DFT results

DFT-r2SCAN predicts that Fe5Pt3 (Cmmm) has an elastic constant (C44) of 82.6 GPa, an elastic constant (C55) of 87.7 GPa and an elastic constant (C66) of 71.5 GPa.